Task: estimate the PBEsol + Kubo-Greenwood result for randomly distributed Cu_Mo substitutional defects in molybdenum in Im-3m (6.0 per 100 lattice sites, atoms at rest, averaged over directions).
Answer: residual resistivity 33.3 μΩ cm and residual resistivity per defect concentration 5.5 μΩ cm per % of sites

Q: What does PBEsol + Kubo-Greenwood give for randomly distributed Nb_Sc substitutional defects in scandium trialuminide in Pm-3m (5.8 per 100 lattice sites, or 23% of the Sc sites, atoms at rest, averaged over directions)?
A: The residual resistivity is 28.6 μΩ cm and the residual resistivity per defect concentration is 5.0 μΩ cm per % of sites.

Task: estimate the PBEsol + Kubo-Greenwood result for randomly distributed Nb_Al substitutional defects in aluminium in Fm-3m (2.9 per 100 lattice sites, atoms at rest, averaged over directions).
Answer: residual resistivity 18.6 μΩ cm and residual resistivity per defect concentration 6.4 μΩ cm per % of sites